Simulation summary

Within Tersoff (force field), ordered Si0.375Ge0.625 (P1) is found to have an alloy formation energy referenced to the Ia-3 phases of silicon and germanium of 8.175 meV per atom.

ordered Si0.5Ge0.5 (Iba2) was studied in MS2 (remark: doubtful: it includes the strain energy of another functional's geometry), where its alloy formation energy referenced to the Ia-3 phases of silicon and germanium equals 38.15 meV per atom.